Simulation summary

Task: estimate the DFT (r2SCAN) result for tetragonal Sr3LaSi8 (space group P-4m2).
Answer: formation energy per atom -0.49 eV/atom

Q: What does r²SCAN, for the best-conducting or the mean polarisation give for MnP-type PtGe (space group Pnma) (wavelength: 1064, thickness: 10) (remark: above a zero of ε1 at 1.43 eV that is too damped to count)?
A: The lowest plasmon energy for the electric field along the most conductive direction or averaged over directions is 19.09 eV.